1. Ca₄Zr₃TaN₈ [#166]: BEEF-vdW electronic DOS in a window of about ±0.4 eV centered on the Fermi energy 0.136 states/eV per atom
2. Rh3Al4 [R-3m]: SCAN+rVV10 (remark: doubtful: it includes the strain energy of another functional's geometry) enthalpy of formation -1.10 eV atom⁻¹
3. Ti₂TaRu₃ [#65], (010) surface plane, film 6.5 angstroms in thickness: GAM (remark: doubtful: it includes the strain energy of another functional's geometry) γ_surf 2.77 J/m²
4. Pt₄Ag₂Se₃S₃ [#156]: B1WC volume per atom 19.0 Å³ per atom